Computed values

When MnFePt14 (#38) is calculated with r2SCAN, the Fermi-level DOS projected onto Mn 3d orbitals (per eV per Mn atom) is 0.23, the Fermi-level DOS projected onto Fe 3d orbitals (per eV per Fe atom) is 0.41 and the Fermi-level DOS projected onto Pt 5d orbitals (per eV per Pt atom) is 1.27. When ScMgNi10 (Pmmm) is calculated with r2SCAN, the Fermi-level DOS projected onto Sc 3d orbitals (per eV per Sc atom) is 0.27 and the Fermi-level DOS projected onto Ni 3d orbitals (per eV per Ni atom) is 0.77. We ran r2SCAN on A15 Nb3Sb and found that its Fermi-level DOS projected onto Nb 4d orbitals (per eV per Nb atom) is 0.41, its Fermi-level DOS projected onto Sb 5s orbitals (per eV per Sb atom) is 0.006 and its Fermi-level DOS projected onto Sb 5p orbitals (per eV per Sb atom) is 0.025. When SrCa12Ag6 (#204) is calculated with r2SCAN, the Fermi-level DOS projected onto Sr 4d orbitals (per eV per Sr atom) is 0.92, the Fermi-level DOS projected onto Ca 3d orbitals (per eV per Ca atom) is 0.49 and the Fermi-level DOS projected onto Ag 4d orbitals (per eV per Ag atom) is 0.022. We ran r2SCAN on FeRh3Ir4 (#12) and found that its Fermi-level DOS projected onto Fe 3d orbitals (per eV per Fe atom) is 0.69, its Fermi-level DOS projected onto Rh 4d orbitals (per eV per Rh atom) is 1.08 and its Fermi-level DOS projected onto Ir 5d orbitals (per eV per Ir atom) is 0.86. When Zr6Zn5Al (#71) is calculated with r2SCAN, the Fermi-level DOS projected onto Zr 4d orbitals (per eV per Zr atom) is 0.89, the Fermi-level DOS projected onto Zn 3d orbitals (per eV per Zn atom) is 0.012 and the Fermi-level DOS projected onto Al 3p orbitals (per eV per Al atom) is 0.20. When TbCuAl (#189) is calculated with r2SCAN, the Fermi-level DOS projected onto Tb 5d orbitals (per eV per Tb atom) is 0.93, the Fermi-level DOS projected onto Cu 3d orbitals (per eV per Cu atom) is 0.097 and the Fermi-level DOS projected onto Al 3p orbitals (per eV per Al atom) is 0.54. When GdMoC2 (#62) is calculated with r2SCAN, the Fermi-level DOS projected onto Gd 5d orbitals (per eV per Gd atom) is 0.27, the Fermi-level DOS projected onto Gd 4f orbitals (per eV per Gd atom) is 0.042, the Fermi-level DOS projected onto Mo 4d orbitals (per eV per Mo atom) is 0.55 and the Fermi-level DOS projected onto C 2p orbitals (per eV per C atom) is 0.18.